First-principles data

Formula, Symmetry, experiment, Theory, Remark, Magnetization M [μB/atom]
InAs3O9, "P21/c, #14", -, HSEsol, -, 0.00
Zr5Cd4PbB8, "P-6m2, #187", -, r2SCAN, -, 0.00
B1 BaO, -, -, r2SCAN, -, 0.00
SrSc3InO2, "P4/nmm, #129", -, r2SCAN, -, 0.00
Na15LiSi7O20(O2)2, P1, -, HSE06, -, 0.00
La15Pt44B16, "I4mm, #107", -, r2SCAN, -, 0.00
CuCd2InSe4, "I-42m, #121", -, r2SCAN+rVV10, -, 0.00
GeSbS3, R-3, -, r2SCAN+rVV10, -, 0.00
Tl2Ge4S5, "P21/c, #14", -, vdW-DF3-opt2, -, 0.00
AgCuMgSiTe4, I-4, -, r2SCAN+rVV10, -, 0.00
L12 MnNi3, "Pm-3m, #221", "saturation moment per atom = 1.1 μB (Cu3Au(L1_2) type, ordered, extrapolated to 0 K, highest reported value)", r2SCAN, -, 1.39
beta-InSe, -, -, r2SCAN+rVV10, -, 0.00
BaAc6Sb4Te2Se, "I4/mmm, #139", -, r2SCAN+rVV10, -, 0.00
Hf2GeTe2, R-3m, -, r2SCAN+D4, -, 0.00
AuIn3As2Te2, "P-4m2, #115", -, r2SCAN+rVV10, -, 0.00
Zr5O6S4, "I4/mmm, #139", -, HSE06, -, 0.00
Ge3MoTe3O2F16, "P1, #1", -, r2SCAN+rVV10, -, 0.00
Ac2Te3, Pnma, -, r2SCAN+rVV10, -, 0.00
Ti8Ge16O47Te, "P1, #1", -, HSE06, -, 0.00
Sc7As3Se, P4/nmm, -, r2SCAN, the magnetic order is undecided, 0.10
AlTi3O8, "P2/m, #10", -, r2SCAN+U, the magnetic order is undecided, 0.04
BaYHO2, "P4/mmm, #123", -, r2SCAN, -, 0.00
TaPd6Al, "P4/mmm, #123", -, r2SCAN, -, 0.00
ScTa5C6, C2/m, -, r2SCAN, -, 0.00
Zr2NiAlSi3Te2, "C2221, #20", -, r2SCAN, -, 0.00
CaPbSiO5, "C2/c, #15", -, r2SCAN, -, 0.00
La3ZrSb5, "P63/mcm, #193", -, r2SCAN+rVV10, -, 0.00
RbRuF4, "Amm2, #38", -, r2SCAN, the magnetic order is undecided, 0.06
LiHf2ZrRu2Ir3Al2Si, Imm2, -, r2SCAN, -, 0.00
Cr11Se18, "P2/m, #10", -, r2SCAN, -, 1.10
SrMn3InAl7Te16, "P1, #1", -, HSE06, the magnetic order is undecided, 0.18
PdHfS2, "P21/m, #11", -, r2SCAN, -, 0.00